DFT results

RbRaF₆ (rubidium radium fluoride) in Pm3̄, no. 200, +2% uniaxial deformation along [001] by r²SCAN → density 5.016 g/cc, mean nearest-neighbour distance 2.261 Å, smallest first-neighbour distance of radium 2.781 Å, maximum first-shell Ra–neighbour separation r_max 2.824 Å, mean transverse strain ε_trans -0.728 %
Ga2Al2Bi3Sb in C2 by r²SCAN → density 6.229 g/cc, mean nearest-neighbour distance 2.705 Å, length of lattice vector a 14.11 Å, cell length b 6.309 Å, lattice constant c 6.308 Å, lattice parameter β (conventional cell) 116.5 °
intermetallic Pt₂CdCu in P4mm, no. 99 by r²SCAN → density 15.41 g/cc, mean nearest-neighbour distance 2.702 Å, length of lattice vector a 2.836 Å, lattice constant c 7.583 Å, mean Cd-site bond distance (CN = 12) 2.818 Å
ZnMn₄SSeTe₃ in Cm, no. 8 by r²SCAN (remark: not the ground state) → density 4.626 g/cc, mean nearest-neighbour distance 2.547 Å, length of lattice vector a 14.34 Å, cell length b 4.267 Å, lattice constant c 10.55 Å, lattice parameter β (conventional cell) 120.0 °
ScHfO (scandium hafnium oxide) in P4/nmm, no. 129 by r²SCAN → density 8.906 g/cc, mean nearest-neighbour distance 2.292 Å, length of lattice vector a 3.135 Å
Cd₂SnSSe₂ in P3m1, no. 156 by r²SCAN → density 6.295 g/cc, mean nearest-neighbour distance 2.825 Å, length of lattice vector a 4.057 Å, lattice constant c 9.875 Å, mean Sn-site bond distance (CN = 6) 2.933 Å
ZrTiVO (zirconium titanium vanadium oxide) in Immm, no. 71 by GGA-PBEsol → density 6.272 g/cc, mean nearest-neighbour distance 2.100 Å, length of lattice vector a 4.560 Å, cell length b 5.842 Å, lattice constant c 8.190 Å, mean interatomic distance between titanium and its 2 nearest neighbouring atoms 2.076 Å
cubic germanium selenide by r²SCAN → density 5.676 g/cc, mean nearest-neighbour distance 2.810 Å, length of lattice vector a 5.619 Å, mean Se-site bond distance (CN = 6) 2.810 Å; vs lab value: a = 5.73 Å (high-temperature cubic B1); GeSe (orthorhombic, Pnma): density 5.52 g/cm³
GaZnSbS in Cm, no. 8 by r²SCAN → density 4.909 g/cc, mean nearest-neighbour distance 2.435 Å, mean interatomic distance between antimony and its 4 nearest neighbouring atoms 2.578 Å
Cu₂As (copper arsenide) in Immm, no. 71 by GGA-PBEsol → density 7.883 g/cc, mean nearest-neighbour distance 2.437 Å, length of lattice vector a 3.181 Å, cell length b 4.089 Å, lattice constant c 6.544 Å, mean Cu-site bond distance (CN = 9) 2.578 Å
CdS in R3m by r²SCAN → density 4.723 g/cc, mean nearest-neighbour distance 2.545 Å, length of lattice vector a 4.163 Å, lattice constant c 50.78 Å, mean Cd-site bond distance (CN = 4) 2.546 Å; vs lab value: CdS (hexagonal, P63mc): density 4.824 g/cm³ (single crystal, 298 K)
FeCo2NiN in P4/mmm by r²SCAN → density 7.936 g/cc, mean nearest-neighbour distance 2.006 Å, length of lattice vector a 3.685 Å, lattice constant c 3.797 Å, mean Ni-site bond distance (CN = 12) 2.632 Å